* Nb$_{3}$Zr (Cmmm), +1.2% biaxial strain in the (001) plane: PBEsol density of states N(E) averaged over approximately E$_{F}$ ± 0.2 eV 1.587 states/eV per atom, Fermi velocity averaged over the Fermi surface 3.556 10⁵ m/s, energy relative to the unstrained structure 0.900 meV per atom, ⟨σ$_{∥}$⟩ (tension positive) 1.000 GPa